Simulation summary

Compound; Symmetry; Case; Method; Ionization energy [eV]
ilmenite-type zinc metastannate; R-3; (0001) surface, 19.1 Å film; LDA; 7.26
tetragonal ordered Si0.5Ge0.5; I-4m2; (100) surface, 5.9 Å film, hydrogen-capped; PBEsol; 4.66